| Formula | Space group | System | Theory | Remark | Result |
|---|---|---|---|---|---|
| RbZn(HSeO3)2Cl | P2/c, no. 13 | N substitutional on O, on the 4g position, fractional coordinates 0.25, 0.45, 0.12 | HSE06 | - | (0/+) level relative to the valence band maximum 0.80 eV; donor ionization energy (0/+) 5.10 eV; acceptor ionization energy (−/0) 1.56 eV; (−/0) level's depth below the conduction band minimum 4.34 eV |
| InNbO4 | C2/m | Nb vacancy | r2SCAN with HSE06 band edges | - | acceptor ionization energy (−/0) 2.04 eV; (−/0) level's depth below the conduction band minimum 3.02 eV; (2−/−) level relative to the valence band maximum 2.56 eV; (2−/−) level's depth below the conduction band minimum 2.49 eV; (3−/2−) level relative to the valence band maximum 2.89 eV; (3−/2−) level's depth below the conduction band minimum 2.16 eV |
| PbB4O7 | Pmn21, no. 31 | Si substitutional on B, site 4b, x/a = 0.12, y/b = 0.67, z/c = 0.49 | DD-RSH-CAM | further charges may be stable | (0/+) level relative to the valence band maximum 6.44 eV; donor ionization energy (0/+) 0.43 eV |
| hafnon (HfSiO4) | - | missing O atom | HSE06 | some electrons of v_O(-3) may be the host's own | (3−/2−) level relative to the valence band maximum 6.68 eV; (3−/2−) level's depth below the conduction band minimum 0.56 eV |